Compound & System & Method & Remark & Core-level Ni 2p3/2 binding-energy shift (relative to the substrate's own line) [eV] \\
\hline
bare NiSi (010) substrate (Pnma axes, b < a, c) & surface Ni atom (bonded to 4 Si, and to Br and Ti of the adsorbate; 0.3 Å above the adsorbate-free surface's top heavy atom; one of 2 alike) beside reacted TiBr4 (split into Br3Ti (on Ni and Si) and Br (on Si)), surface coverage 0.89 nm⁻² & RPBE ΔSCF on r2SCAN+rVV10 geometries & its lab check passed, but had no case like this; the thin slab distorts; the surface is metastable, as it has a lower form; other products may be lower & -0.93 \\